First-principles data

AlH2Cl adsorbed on Al/Sc-terminated Al3Sc(111); RPBE//rev-vdW-DF2 (remark: the same calculation in rev-vdW-DF2 missed its lab check; some starts fell apart, so it may be short-lived); adsorption energy (negative if bound): -1.22 eV; formation energy (against Al(s), HCl(g) and H2(g)): -1.43 eV
near-interface Al_Ga in an a-SiO2/a-InGaZnO4 stack, z = 6.4 Å into amorphous InGaZnO4, with z = 0 at interface 1; TASK (remark: one site in one model; shallow levels aren't counted); stable charge across the gap of amorphous InGaZnO4: 0.00 e
a regular In-O bond near the interface of amorphous Al2O3 on amorphous InGaZnO4, 3.3 Å into the amorphous InGaZnO4 from interface 2, total charge 0, reaction: In-O + H2O → In-OH + H-O; RPBE (remark: one path at one site in one model; may include a change elsewhere in the stack; not checked against measurements); forward barrier: 0.61 eV
Si dangling bond (backed by two O and one Si) with Sb in place of the Si near the interface of SiO2 on Si(110), z = 1.4 Å into amorphous SiO2, with z = 0 at interface 1; HSE06 (remark: one site in one model; not checked against measurements); passivation reaction energy (negative if exothermic) exchanging atoms with rhombohedral Sb and Si (Fermi level at mid-gap of Si): 1.20 eV
Ta(NMe2)5 adsorbed on bare monoclinic HfO2(-111), coverage 0.76 per nm², intact; ωB97M-V//r²SCAN+rVV10 (remark: not checked against measurements; partly dissociated, with a bond stretched by over 18%); adsorption energy (negative if bound): -2.93 eV
hydrogen-passivated Si(111) surface with one H per outermost Si atom, surface Si atom (bonded to 3 Si, and to Hf of the adsorbate; 0.1 Å above the adsorbate-free surface's top heavy atom) beside the adsorbed product of the step Si-H* + HfCl4 → Si-HfCl3* + HCl, coverage = 0.87/nm2; PBEsol ΔSCF on r²SCAN+rVV10 geometries (remark: its lab check passed, but had no case like this; the product may have lower forms); core-level Si 2p3/2 binding energy (from the vacuum level of the adsorbate-free surface, calibrated to one measured line): 103.92 eV; core-level Si 2p3/2 binding-energy shift (relative to the substrate's own line): -0.20 eV
Ga-Zn-O in the amorphous phase (Ga:Zn at. ratio 1:2), O atom (bonded to 2 Ga and 1 Zn at 1.82 to 1.98 Å) (the lower in coupling of 2 such), pristine, quenched model 1; HSE06 on r²SCAN geometries (remark: such values missed their lab check; a learned potential made the glass); quadrupole coupling C_Q of ¹⁷O: 4.78 MHz
Pca2₁ Hf0.5Zr0.5O2 with 3.12% Ba on cation sites, compensated by vacancies on 1.56% of O sites, (111) thin film under 0% biaxial strain, one quasirandom Zr16Hf15BaO63 supercell; r²SCAN+rVV10 (remark: not checked against measurements); mean static permittivity (at fixed strain): 23.2; static permittivity normal to the film (at fixed strain): 23.3; mean optical permittivity: 4.88; static permittivity along the long axis a (at fixed strain): 20.5; static permittivity along b (at fixed strain): 24.3; static permittivity along the polar axis c (at fixed strain): 24.9